Cl8CsMn2Sr (space group P-3); HSE06 hybrid DFT; maximum magnitude of the atomic-sphere moment μ(Mn) 4.03 μ_B
BaN (space group C2/m); HSE06 hybrid DFT; maximum magnitude of the atomic-sphere moment μ(N) 0.24 μ_B
Mn2NbO8Zr (space group Cmmm); HSE06 hybrid DFT; maximum magnitude of the atomic-sphere moment μ(Mn) 3.07 μ_B
Ba5Co4O21Y8 (space group I4/m); HSE06 hybrid DFT; maximum magnitude of the atomic-sphere moment μ(Co) 2.52 μ_B
Cl6CrK2 (space group Fm-3m); HSE06 hybrid DFT; maximum magnitude of the atomic-sphere moment μ(Cr) 2.01 μ_B
Mg4Mn6O15Tl (space group R32); HSE06 hybrid DFT; maximum magnitude of the atomic-sphere moment μ(Mn) 3.29 μ_B
CrFe3O16V4 (space group C2); HSE06 hybrid DFT; maximum magnitude of the atomic-sphere moment μ(Fe) 3.99 μ_B; maximum magnitude of the atomic-sphere moment μ(Cr) 2.39 μ_B
CaLaMnNbO6 (space group Pc); HSE06 hybrid DFT; maximum magnitude of the atomic-sphere moment μ(Mn) 4.00 μ_B